the third transition state in the aqueous cleavage of the Ge-Ge bond of Ge(GeH3)(OH)2-GeH3 (a cluster model of germanium) by OH⁻ (2 further explicit waters, etchant at 1 mol/L, associative path; at this point: H transfer) was studied in ωB97M-V/SMD//B3LYP-D4, where its IAO atomic charge at the Ge centre equals 1.34 e and its IAO atomic charge on the departing Ge atom equals -0.07 e.
the second intermediate in the aqueous cleavage of the Ge-Ge bond of GeH(OH)2-GeH3 (a cluster model of germanium) by OH⁻ with N(CH3)4⁺ (3 further explicit waters, etchant at 1 mol/L, its parts already together, associative path; at this point: with the bond broken and a new group on the center) was studied in ωB97M-V/SMD//B3LYP-D4, where its IAO atomic charge at the Ge centre equals 1.49 e and its IAO atomic charge on the departing Ge atom equals -0.41 e.